Calculated properties

| crystal | symmetry | experiment | functional | remark | ΔE_f [eV/atom] |
|---|---|---|---|---|---|
| ZrCu3 | P63/mmc | - | optB86b-vdW | - | -0.09 |
| Y2PtAg | Fm-3m | - | PET-OMAD-S (machine-learned potential) | - | -0.79 |
| BaScZn4 | Pmmm | - | PBEsol | - | -0.18 |
| Ba2As2O7 | Imma | - | SevenNet-l3i5 (machine-learned potential) | - | -1.73 |
| K4BeBi2 | R-3m | - | PBEsol | - | -0.25 |
| SiCl3 | R-3 | - | r2SCAN+rVV10 | doubtful: it includes the strain energy of another functional's geometry | -1.36 |
| ScMoFe4 | F-43m | - | vdW-DF2 | doubtful: it includes the strain energy of another functional's geometry | -0.01 |
| Hf4Cr | I4/m | - | PBEsol | - | 0.09 |
| La2PdGe | Amm2 | - | PET-MAD-S 1.6 (machine-learned potential) | - | -0.91 |
| NaRhS2 | R-3m | - | HSE06 | - | -0.74 |
| B4NP2As | Cm | - | HSE06 | - | -0.25 |
| Ca2PdIn | P4/mmm | - | PBEsol | - | -0.55 |
| KCl3 | R-3m | - | r2SCAN | - | -1.15 |
| InGe2Sb | I-42d | - | r2SCAN | - | 0.06 |
| HgZn3OTe3 | R3m | - | r2SCAN+D3(BJ)-ATM | - | -0.41 |
| CdZrCu4 | F-43m | - | r2SCAN+rVV10 | - | -0.18 |
| TiSnTe | P4/nmm | - | PET-OMat-S (machine-learned potential) | - | -0.41 |
| InGa2Al2N5 | Cm | - | WC | doubtful: it includes the strain energy of another functional's geometry | -0.96 |
| Cs4AuHCl2 | P2/m | - | r2SCAN | - | -1.25 |
| Na2ZrCl6 | R-3 | Na2ZrCl6 (P-3m1): formation enthalpy -1835 kJ/mol (298 K) | LDA | - | -2.01 |
| K2AlTlTe4 | I-42m | - | r2SCAN+D3(BJ) | - | -0.81 |
| Sr2CP2ClBr | Cm | - | HSE06 | - | -1.17 |
| V2S3 | R-3c | - | PBEsol | - | -1.04 |
| CaLiAs | I4/mmm | - | WC | - | -0.99 |